monoclinic In5O5(OH)Cl4 (space group P21/m) by optB86b-vdW => crystal density 4.87 g/cm³, formation energy ΔEcp relative to the most competing phases 24 meV atom⁻¹
monoclinic Li3Zr2Ir4Te12 (space group P2/m) by r²SCAN+D4 => compression modulus 45 GPa
monoclinic Sb4As2Se3(10-1) surface (space group C2/m) by r²SCAN+rVV10 => γ_surf 0.22 J/m^2
monoclinic MgNiGe2O6 (space group C2/c) by r2SCAN meta-GGA => computed smallest direct band-gap energy Eg,dir 2.50 eV